DFT results

According to r²SCAN+rVV10, a zero-bias MIM junction of FE Hf₀.₅Zr₀.₅O₂(001) (Pca2_1) with Mo(110) on both sides (monodomain film of 8 cation planes, chemically ordered, abrupt contacts, mismatch taken up by straining the bcc Mo, cubic fluorite as the zero of P, top interface decorated with 1/2 extra O per cation in the topmost plane) (remark: not checked against measurements) has a shift in the average of the top and bottom electron barriers on switching the polarization from down to up of 0.15 eV, an energy difference between the two polarisation directions (upward minus downward) of -0.16 J m-2 and a V_top for equally stable P↑ and P↓ states (first order) of 0.15 V.